First-principles data

Task: estimate the rev-vdW-DF2 result for the surface reaction Ru(acac)3(ads) → Ru(acac)2(ads) + acac(ads) on Ru(0001) at an initial H coverage of 7.5 nm⁻² (1.59 nm² cell, acac: acetylacetonate) (remark: DFT didn't follow the whole path).
Answer: length of the breaking Ru-O bond in the transition state 2.09 angstrom, absolute value of the transition-state imaginary frequency, frozen slab 11 cm⁻¹, net Bader charge on the adsorbate in the activated complex -1.19 e and ZPE correction to the forward barrier -0.01 eV